r2SCAN+rVV10 predicts that BiCaTl2 in P4/mmm, tetragonal has a bulk elastic modulus of 38 GPa.
the study of a defect (r2SCAN, against HSE06's band edges) gives the Mg interstitial in Cu2HgSSe3Sn in Cm, monoclinic an E_f(defect) at EF = (EV + EC)/2 for the most favorable chemical potentials of 1.52 eV and an interstitial E_f at EF = Eg/2 (elemental chemical potential) of -1.13 eV.